Calculated properties

Calculations on Cu3WO6 (Pa-3) with r2SCAN meta-GGA yield an electron DOS effective mass of 14 m₀, an effective density of states for electrons at T = 300 K of 1.4e+21 cm⁻³, an energy separation to the next conduction band of the same spin of 0.00 eV, a hole effective mass of 49 m₀, a hole DOS effective mass of 29 m₀ and a Nv at 300 K of 3.9e+21 cm⁻³.

Calculations on NaCe5Te8 (I-4) with r²SCAN+rVV10 yield an electron DOS effective mass of 21 m₀, an effective density of states for electrons at T = 300 K of 2.4e+21 cm⁻³, an energy separation to the next conduction band of the same spin of 0.00 eV, a separation between the spin-up and spin-down conduction band minima of 0.00 eV, a hole DOS effective mass of 19 m₀ and a Nv at 300 K of 2.1e+21 cm⁻³.